ordered CuI0.25Cl0.75 (No. 215), under biaxial strain of -1% in the (111) plane / r²SCAN / unit-cell edge length a 5.513 angstrom / crystallographic density Dx 4.832 g/cm³ / mean distance to the closest neighbouring atom 2.355 angstrom / d_min(I–first shell) 2.559 angstrom / longest I–X distance (X = first-shell neighbor) 2.564 angstrom / out-of-plane strain normal to (111) 1.081 %
Cs2IBr (Fm-3m), +1.6% biaxial strain in the (001) plane / PBEsol / E_strain 1.893 meV atom⁻¹ / direction-averaged in-plane stress σip (positive for tension) 0.463 GPa
TaNbSe5 (No. 8), -3% [001] uniaxial strain / PBE / unit-cell edge length a 10.14 angstrom / lattice parameter b 8.654 angstrom / cell parameter along the c axis 6.493 angstrom / crystallographic density Dx 5.127 g/cm³ / mean distance to the closest neighbouring atom 2.401 angstrom / d_min(Ta–first shell) 2.356 angstrom
LiNiOF (No. 129) / PBE+U / formation enthalpy -2.18 eV atom⁻¹